- PdCoO2 delafossite, Y_Pd defect, substituted fraction x = 1/7: HSE06 hybrid DFT energy of substitution -3.74 eV